Compound & Case & Functional & Remark & Energy to release H to an interstitial site 5.0 Å into amorphous SiO2, Fermi level at mid-gap of amorphous InGaZnO4 [eV] \\
\hline
V_O with added H near the a-SiO2/a-InGaZnO4 interface (model 2) & 1.7 Å deep in a-SiO2, measured from interface 1 & r²SCAN & one site in one model; includes a wider rearrangement of the stack; the passivant doesn't stay bonded at the defect; binding against interstitial H probably comes from the glass's unlike sites, not an attraction; an unsure charge correction; its depth differs with its charge; not checked against measurements & 1.48 \\